{"formula": "ThMn2P2 (thorium manganese phosphide)", "sg": "I4/mmm", "case": "spin polarization neglected", "xc": "r2SCAN", "volume per atom [Å³ per atom]": 15.2}
{"formula": "NaSmTe2 (sodium samarium telluride)", "sg": "Fd-3m", "xc": "PBE", "volume per atom [Å³ per atom]": 33.0}
{"formula": "pentlandite nonacobalt octasulfide", "xc": "PBE", "density [g/cm3]": 5.57, "energy above the lowest-energy combination of other phases [meV/atom]": -85, "cohesive energy E_c [eV atom⁻¹]": 4.58, "N(E_F) [per eV per atom]": 0.31, "experimental value": "density = 5.34 g/cm³ (pentlandite, X-ray cell), cohesive energy = 4.23 eV per atom"}
{"formula": "Cr4Pr3Si6C2", "sg": "Cmmm", "xc": "PBE", "remark": "4f moments left out", "largest atomic magnetic moment [μB]": 0.91, "saturation magnetization [T]": 0.00, "magnitude of the spin polarisation of the Fermi-level density of states [%]": 0.0, "energy change from FM to the most stable non-FM ordering [meV per magnetic atom]": -4}
{"formula": "lithium yttrium fluoride (LiYF4)", "sg": "Cmcm", "xc": "r2SCAN0", "net magnetic moment μ [μB/atom]": 0.00}
{"formula": "RbMnI3", "sg": "Imma", "xc": "r2SCAN", "E_f [eV atom⁻¹]": -1.15}
{"formula": "UFe2SiC", "sg": "Cmcm", "xc": "r2SCAN", "net magnetic moment μ [μB/atom]": 0.00}
{"formula": "Na4(O2)(OH)2", "sg": "Cmce", "xc": "r2SCAN+rVV10", "density [g/cm3]": 2.08, "energy above the lowest-energy combination of other phases [meV/atom]": 55, "cohesive energy E_c [eV atom⁻¹]": 3.38}